* MoF₅ on B/Mo(110) at an B precoverage of 23.2 atoms/nm², A = 1.12 nm²: r²SCAN+rVV10//rev-vdW-DF2 (remark: the same calculation in rev-vdW-DF2 missed its lab check on clean surfaces; a ligand has nearly left the adsorbed molecule; an adsorbed state may be short-lived; it may split as it lands) shift in adsorption energy vs. the clean surface (positive if weaker) 2.29 eV
* H₂ on I/Ru(0001) at an I precoverage of 5.9 atoms/nm², A = 1.02 nm²: r²SCAN+rVV10//rev-vdW-DF2 (remark: the same calculation in rev-vdW-DF2 missed its lab check on clean surfaces; it may split as it lands) shift in adsorption energy vs. the clean surface (positive if weaker) 0.02 eV
* Rh(CH₂CHCH₂)₃ adsorbed on NH-precovered Rh(111) with 3.8 NH per nm², A = 1.57 nm²: optB88-vdW//rev-vdW-DF2 (remark: the same calculation in rev-vdW-DF2 missed its lab check on clean surfaces; it may split as it lands; it binds differently on the clean surface) shift in adsorption energy vs. the clean surface (positive if weaker) 0.23 eV